Computed values

CHGNet 0.3.0 (machine-learned potential) predicts that Sr2RuRhO6 (space group R-3) has a bulk modulus B of 146 GPa. SevenNet-0 (machine-learned potential) gives GeO4Pb (space group Cmmm) a bulk modulus B of 142 GPa.